DFT results

HSE06-D3//r2SCAN+rVV10 gives SiH3(NMe2) adsorbed on Ge(111), with one H on each top Ge atom (coverage 0.80 per nm², intact) (remark: not checked against measurements) an energy of adsorption, negative when adsorption is favorable of -0.42 eV. RPBE-D3//r2SCAN+rVV10 predicts that CO adsorbed on Si(111), with one OH on each top Si atom (coverage 0.87 per nm², intact) (remark: not checked against measurements; an idealized termination) has an energy of adsorption, negative when adsorption is favorable of -0.21 eV. rev-vdW-DF2//r2SCAN+rVV10 gives MgCp2 adsorbed on bare Cu2O(111) (molecularly adsorbed at 0.81 per nm²) (remark: not checked against measurements; partly dissociated, with a bond stretched by over 18%; a bond of the surface opens) an energy of adsorption, negative when adsorption is favorable of -2.38 eV. rev-vdW-DF2 predicts that Si3H8 adsorbate on RuSi(110) in the CsCl structure, terminated by both Ru and Si, carrying 7.2 preadsorbed Cl per nm² (lateral cell area: 0.97 nm²) (remark: this method missed its lab check on clean surfaces; the surface itself rearranges; the layer rearranges into a higher form than its reference, and a lower one may exist; it may split as it lands) has an Ead (negative = bound) of -2.20 eV. r2SCAN+rVV10//rev-vdW-DF2 predicts that SiH3N(CH3)2 adsorbed on Si-terminated Mo3Si(110) precovered with 8.9 Si per nm² (1.35 nm² cell) (remark: the same calculation in rev-vdW-DF2 missed its lab check on clean surfaces) has an Ead (negative = bound) of -1.15 eV. ωB97M-V//r2SCAN+rVV10 predicts that Mo(CO)6 on the aminated (001) surface of monoclinic HfO2, carrying 3.8 bridging NH2 and 3.8 bridging OH groups per nm² (molecularly adsorbed at 0.95 per nm²) (remark: not checked against measurements; the surface is metastable, as it has a lower form) has an energy of adsorption, negative when adsorption is favorable of -0.70 eV. rev-vdW-DF2 predicts that CH3CH(CH3)NH2 adsorbed on Al-terminated NiAl(100) (remark: this method missed its lab check) has an Ead (negative = bound) of -1.51 eV and an energy of formation from CH4(g), NH3(g) and H2(g) of 0.57 eV. rev-vdW-DF2 gives Hacac adsorbed on Co/Si-terminated CoSi2(110) (Hacac: acetylacetone (enol)) (remark: this method missed its lab check) an Ead (negative = bound) of -1.58 eV and an energy of formation from CH4(g), H2O(g) and H2(g) of 3.72 eV.